First-principles data

The band of the antisymmetric Ge-H stretch of GeH3 bonded to Si (2 modes per cell) at the reacting site after the step GeH4(g) → GeH3* + H* (at two neighbouring top atoms (bare Si and bare Si)) on Si(111) slab with H atoms on the remaining surface sites (supercell cross-section 1.2 nm²) was studied in GGA-PBEsol (remark: the product may have lower forms), where its d$_{avg}$ of the bonds involved in the stretching mode equals 1.536 Å. The band of the symmetric C-H stretch of CH3 bonded to C (3 modes per cell) at the reacting site after the step O-H* + Hf(NEtMe)4 → O-Hf(NEtMe)3* + HNEtMe on α-cristobalite SiO$_2$(101) with a single-silanol density of 4.9 nm⁻² (supercell cross-section 1.6 nm²) was studied in rev-vdW-DF2 (remark: the product may have lower forms), where its d$_{avg}$ of the bonds involved in the stretching mode equals 1.103 Å.